{"formula": "orthorhombic F2I2Os", "sg": "Cmmm", "xc": "LDA", "largest single-site spin moment (m_max) [Bohr magnetons]": 1.115}
{"formula": "trigonal Ba3FeO9Sn2", "sg": "P-3m1", "case": "+1.6% uniaxial strain parallel to [11-20]", "xc": "HSE06", "largest single-site spin moment (m_max) [Bohr magnetons]": 3.824}